Within PBEsol + non-self-consistent spin-orbit coupling on rescaled r²SCAN geometries, rhenium (space group P63/mmc, hexagonal) (remark: not checked against measurements) is found to have a bulk ballistic conductance per unit area along [1-210] at 300 K of 0.973 ×10¹⁵ S/m².